DFT results

Nb₃VAu₂ in C2/m, #12 / r²SCAN+rVV10 / near-Fermi-level density of states (DOS, window half-width ≈ 0.4 eV) 0.674 states/eV per atom / energy per atom referenced to the Amm2 atomic arrangement 1.013 meV/atom
Ni₂Mo₃O₈ in P6₃mc, #186, biaxially strained by +1% in the (0001) plane / r2SCAN (remark: doubtful: this method may have relaxed the cell to another structure than the given one) / atomic volume 11.3 Å³/atom
Na₃VTe₄ in P4̄3m, #215, in the unit cell of Ag₃VTe₄ / B1WC / calculated VBM–CBM gap 1.68 eV
rutile (TiO₂) / r2SCAN / mass per unit volume 4.230 g cm⁻³ / ⟨dNN⟩ 1.952 Å / lattice parameter along the a axis 4.602 Å / c 2.961 Å / minimum pair distance r_min around Ti sites 1.952 Å [measured: density = 4.24 g/cm³ (rutile, specific gravity of mineral), a = 4.593, c = 2.961 Å (rutile)]
Ge₆Si₅C₅ in Cm, #8 / WC / near-Fermi-level density of states (DOS, window half-width ≈ 0.4 eV) 0.230 states/eV per atom
SnSb₃ in I4/mmm, #139 / revTPSS / formation energy from the elements -0.01 eV atom⁻¹
InSnBi in I4mm / PBEsol+D3 / formation energy from the elements 0.02 eV atom⁻¹
Cm3CdO4 in R-3m / HSE06 (remark: doubtful) / calculated VBM–CBM gap 0.00 eV
CrBrI₂ in Amm2, #38 / HSE06 (remark: not the ground state; doubtful) / hole effective mass (harmonic mean over directions) 1.152 m_0
Fe₁₃CoIr₂ in P4/mmm, #123 / PBEsol / elastic constant C13 162.1 GPa / elastic constant C33 273.3 GPa / elastic constant C44 127.9 GPa / largest atomic spin magnetic moment 2.543 Bohr magnetons / Hill-averaged Poisson ratio 0.295 / isotropic aggregate VP 5.640 km/s
C18H10F3NO6S4 in P-1, at 3 GPa / HSE06+D3(BJ) / calculated direct gap Eg,dir 1.751 eV
TiZn₂Al₅ in C2/m, #12, biaxially strained by -1% in the (010) plane / r2SCAN / near-Fermi-level density of states (DOS, window half-width ≈ 0.2 eV) 0.308 states/eV per atom / strain energy 1.998 meV/atom / mean in-plane normal stress in the tension-positive convention -2.054 GPa
TiCo₂Si₆ in P3̄m1, #164 / LDA / near-Fermi-level density of states (DOS, window half-width ≈ 0.2 eV) 0.361 states/eV per atom
Th₄N₂Bi₂SO in C222, #21, biaxially strained by +1.5% in the (100) plane / PBEsol / atomic volume 23.2 Å³/atom
Fe₂Co₂Pd₅Au₃ in Cm, #8 / EAM (force field) / min. optical phonon freq. at Γ (imag. as negative) 52.83 cm-1
Sc2AsSb in R-3m, +1.5% biaxial strain in the (10-10) plane / SCAN / near-Fermi-level density of states (DOS, window half-width ≈ 0.2 eV) 0.166 states/eV per atom / average vF 6.482 10⁵ m/s
MgLaYO₄ in Aem2, #39, in the unit cell of MgLaScO₄ / PBEsol / calculated VBM–CBM gap 4.00 eV
KIF₆ in R3̄m, #166 / r2SCAN / atomic volume 17.6 Å³/atom
C₄H₁₂Si in Pnma, #62 / r²SCAN+D3(BJ) / calculated direct gap Eg,dir 6.328 eV
Zr₂TaTe₆ in C2/m, #12 / LDA (VWN) / near-Fermi-level density of states (DOS, window half-width ≈ 0.2 eV) 0.488 states/eV per atom
Ga₂STe₂ in Imm2, #44, biaxially strained by -1.5% in the (100) plane / PBEsol / strain energy 3.490 meV/atom / mean in-plane normal stress in the tension-positive convention -1.244 GPa
Sc₆WO₁₂ in R3̄, #148, 4.5 GPa / PBEsol / calculated VBM–CBM gap 3.17 eV
Ti2CN in C2/m, +1.5% uniaxial strain along [100] / r2SCAN / maximum first-shell bond length around carbon 2.159 Å / average lateral strain -0.294 %
Hf₂GeSiO₈ in P4̄m2, #115, biaxially strained by +1% in the (001) plane / PBEsol / calculated VBM–CBM gap 2.74 eV
Sr₂CaNAs in Imma, #74 / PBEsol / formation energy from the elements -1.02 eV atom⁻¹
Hf₃Cr₂In₃ in Immm, #71, non-spin-polarized / mBEEF / calculated VBM–CBM gap 0.00 eV
GeHBr3 in P63 / MVS / electron effective mass 0.98 m_0
Ge₂Zn₂STe₃ in P4/mmm, #123 / vdW-DF2 / formation energy from the elements -0.20 eV atom⁻¹
Fe3Pt2Ni in C2/m / MACE-MPA-0 (machine-learned potential) / isotropic shear modulus μ (Hill approximation) 72.89 GPa / modulus of elasticity (Hill average) 194.9 GPa / Hill-averaged Poisson ratio 0.337 / isotropic aggregate VP 4.826 km/s / aggregate shear-wave velocity VS 2.392 km/s / Debye characteristic temperature from elastic data 336.6 K
TaPd in P4/nmm, #129, -1% uniaxial deformation along [100] / MS-PBEl / atomic volume 16.2 Å³/atom
Ga5NAs3Sb in R3m / PET-OMat-S (machine-learned potential) / min. optical phonon freq. at Γ (imag. as negative) 36.52 cm-1
Ta₂NbMo₃ in P4/mmm, #123 / PBEsol / near-Fermi-level density of states (DOS, window half-width ≈ 0.4 eV) 0.730 states/eV per atom